Computed values

| Formula | System | Method | Remark | Result |
|---|---|---|---|---|
| V_O with added N near the a-SiO2/a-InGaZnO4 interface | 0.3 Å into the amorphous SiO2 from interface 1 | r2SCAN meta-GGA | one site in one model; includes a wider rearrangement of the stack; the same calculation in HSE06 missed its lab check | transition level above valence band of amorphous InGaZnO4 (+3/+1) 0.81 eV; transition level above valence band of amorphous InGaZnO4 (+1/-1) 1.18 eV |
| V_O with added N near the a-Al2O3/a-InGaZnO4 interface | 1.5 Å into the amorphous InGaZnO4 from interface 1 | TASK | one site in one model; the glass itself may hold the carrier; the same calculation in HSE06 missed its lab check | transition level above valence band of amorphous InGaZnO4 (+2/+1) 0.87 eV |